Ba2Sc2O5 (Ima2); NEVPT2; Cr³⁺ ⁴T2 band energy 1.72 eV; Cr(III) ⁴T1(F) vertical excitation energy 2.73 eV
perovskite YGaO₃; NEVPT2; Cr³⁺ ⁴T2 band energy 2.27 eV; Cr(III) ⁴T1(F) vertical excitation energy 3.31 eV
Na₂GaIO₆ (P2₁/c, monoclinic); NEVPT2; Cr³⁺ ⁴T2 band energy 1.66 eV; Cr(III) ⁴T1(F) vertical excitation energy 2.59 eV
BaSc₂O₄ (C2/c, monoclinic); NEVPT2; Cr³⁺ ⁴T2 band energy 2.07 eV; Cr(III) ⁴T1(F) vertical excitation energy 3.07 eV
gallium selenate (R3̄, rhombohedral), ion: Cr3+, site: Ga; NEVPT2; Cr³⁺ ⁴T2 band energy 1.85 eV; Cr(III) ⁴T1(F) vertical excitation energy 2.83 eV